Calculated properties

compound; space group; method; elastic tensor component C13 [GPa]; elastic tensor component C33 [GPa]; elastic tensor component C44 [GPa]; Hill-averaged Poisson ratio; polycrystalline longitudinal elastic wave velocity vl [km s⁻¹]; polycrystalline transverse sound velocity [km s⁻¹]
ScPdGa; P-6m2; HSE06 hybrid DFT; 59.56; 131.3; 38.17; 0.325; 4.882; 2.488
NbZn; P4/mmm, No. 123; HSE06 hybrid DFT; 112.9; 202.5; 131.2; 0.284; 5.543; 3.042